{"compound": "PtHf2S3Se3", "space_group": "Cm, monoclinic", "system": "isolated sheet, thickness 1 layer", "method": "MS1", "remark": "doubtful: it includes the strain energy of another functional's geometry", "enthalpy of formation [eV atom⁻¹]": -1.1}
{"compound": "Nb6Mo5Al", "space_group": "Immm", "method": "r2SCAN+SOC", "remark": "doubtful: it includes the strain energy of another functional's geometry", "enthalpy of formation [eV atom⁻¹]": -0.2}
{"compound": "vanadium iron sulfide (V2FeS4)", "space_group": "C2/m, monoclinic", "method": "TM", "remark": "doubtful: it includes the strain energy of another functional's geometry", "enthalpy of formation [eV atom⁻¹]": -0.9}
{"compound": "TaMo6 intermetallic", "space_group": "I4/mmm, tetragonal", "method": "HSE06", "remark": "doubtful: it includes the strain energy of another functional's geometry", "enthalpy of formation [eV atom⁻¹]": -0.1}
{"compound": "NbMo5CN5", "space_group": "Pm", "method": "r2SCAN+SOC", "remark": "doubtful: it includes the strain energy of another functional's geometry", "enthalpy of formation [eV atom⁻¹]": -0.6}
{"compound": "Ge2Sb2Se5", "space_group": "P-3m1, trigonal", "method": "LDA", "remark": "doubtful: it includes the strain energy of another functional's geometry", "enthalpy of formation [eV atom⁻¹]": -0.2}
{"compound": "Zr6FeAs2", "space_group": "P-62m", "method": "PBEsol", "enthalpy of formation [eV atom⁻¹]": -0.8}
{"compound": "V3Se2S2", "space_group": "Cm, monoclinic", "method": "PBEsol", "enthalpy of formation [eV atom⁻¹]": -0.9}
{"compound": "TiPt5 intermetallic", "space_group": "Cmmm, orthorhombic", "method": "AM05", "remark": "doubtful: it includes the strain energy of another functional's geometry", "enthalpy of formation [eV atom⁻¹]": -0.6}
{"compound": "nickel tin antimonide (Ni8Sn2Sb)", "space_group": "Immm, orthorhombic", "method": "r2SCAN+rVV10", "enthalpy of formation [eV atom⁻¹]": -0.1}
{"compound": "SnGe4SSe4", "space_group": "R3m", "method": "HSE06", "enthalpy of formation [eV atom⁻¹]": -0.2}
{"compound": "potassium silver zirconium sulfide (KAg3ZrS4)", "space_group": "P-43m, cubic", "method": "LDA", "enthalpy of formation [eV atom⁻¹]": -0.9}
{"compound": "Hf3Co2Si2Ge", "space_group": "Cmc21", "method": "SOGGA", "enthalpy of formation [eV atom⁻¹]": -0.9}
{"compound": "hafnium germanate", "space_group": "P2_12_12, orthorhombic", "method": "MACE-MPA-0 (machine-learned potential)", "enthalpy of formation [eV atom⁻¹]": -2.7}
{"compound": "ScMoCr4 intermetallic", "space_group": "F-43m, cubic", "method": "HSE06", "enthalpy of formation [eV atom⁻¹]": 0.8}
{"compound": "NbTaY2N4O2", "space_group": "Pm, monoclinic", "method": "r2SCAN", "enthalpy of formation [eV atom⁻¹]": -2.2}
{"compound": "Ir4Bi4TeS3", "space_group": "R3", "method": "HSE06", "enthalpy of formation [eV atom⁻¹]": -0.4}
{"compound": "ZrPdIn2", "space_group": "P4/mmm", "method": "r2SCAN+D3(BJ)", "enthalpy of formation [eV atom⁻¹]": -0.5}
{"compound": "cadmium zinc sulfide (CdZn3S4)", "space_group": "Cm, monoclinic", "method": "LDA", "remark": "doubtful: it includes the strain energy of another functional's geometry", "enthalpy of formation [eV atom⁻¹]": -0.8}
{"compound": "hafnium zirconium tungsten nitride (Hf2ZrW3N6)", "space_group": "P3, trigonal", "method": "r2SCAN", "enthalpy of formation [eV atom⁻¹]": -1.2}
{"compound": "vanadium tin tantalum telluride (VSn2TaTe8)", "space_group": "P2/m, monoclinic", "method": "rev-vdW-DF2", "enthalpy of formation [eV atom⁻¹]": -0.2}
{"compound": "yttrium scandium gallium nitride (Y2Sc3GaN6)", "space_group": "C2/m, monoclinic", "method": "rVV10", "remark": "doubtful: it includes the strain energy of another functional's geometry", "enthalpy of formation [eV atom⁻¹]": -1.5}
{"compound": "Ag4Zn2Ga5", "space_group": "C2/m", "method": "MS-PBEl", "remark": "doubtful: it includes the strain energy of another functional's geometry", "enthalpy of formation [eV atom⁻¹]": 0.0}
{"compound": "Cu3MgS2Te2", "space_group": "C2, monoclinic", "method": "PBEsol", "enthalpy of formation [eV atom⁻¹]": -0.3}